Simulation summary

When a 5-atom Ru cluster on α-cristobalite SiO2(101) with 4.9 NH2 per nm² (lowest form found, unreacted with the surface) is calculated with DFT (PBEsol) (remark: the same calculation in r2SCAN+rVV10 missed its lab check; may include a change of the surface itself; an atom lies within the surface; the surface is metastable, as it has a lower form), the binding energy per atom relative to isolated adatoms (positive = bound) is 1.57 eV.

We ran DFT (PBEsol) on Ru_3 supported on the 0.5 ML (2×1) phase of O chemisorbed in the threefold hollows of W(110) (putative ground state, reactive adsorption included) (remark: the same calculation in r2SCAN+rVV10 missed its lab check; may include a change of the surface itself; it reacts with the surface, and a lower structure may well be missing) and found that its binding energy per atom relative to isolated adatoms (positive = bound) is 0.25 eV.

We ran HSE06+D3(BJ)//r2SCAN+rVV10 on a 2-atom Zn cluster adsorbed on Si(111) whose top Si atoms each carry one CH3 (best structure from the search, no reaction with the substrate) (remark: the same calculation in r2SCAN+rVV10 missed its lab check) and found that its binding energy per atom relative to isolated adatoms (positive = bound) is 0.04 eV, its single-atom removal energy, referenced to an isolated adatom on the surface is 0.08 eV and its E_b = (E_slab + n E_atom − E_cluster/slab)/n is 0.24 eV.

When Mn_3 cluster on the hydroxylated (-111) surface of monoclinic HfO2 with 2.3 nm⁻² terminal OH and 2.3 nm⁻² bridging OH (best structure from the search, no reaction with the substrate) is calculated with r2SCAN+rVV10 (remark: this method missed its lab check), the binding energy per atom relative to isolated adatoms (positive = bound) is 0.47 eV and the E_b = (E_slab + n E_atom − E_cluster/slab)/n is 1.83 eV.